{"formula": "2×1-reconstructed Si(001), otherwise H-terminated", "case": "reaction Si2Cl6(g) → Si2Cl5* + Cl* (dissociative adsorption) at neighbouring atoms of two dimers in one row (bare Si and bare Si), 2.36 nm² cell", "xc": "r2SCAN+rVV10", "transition-state interatomic distance of the Si–Si bond made in the reaction [Å]": 2.62, "R(Cl-Si) in the transition-state geometry, new bond [Å]": 3.29, "d(Si–Cl) at the TS (bond cleaved) [Å]": 2.16, "lower bound on the TS imaginary frequency [cm-1]": 52}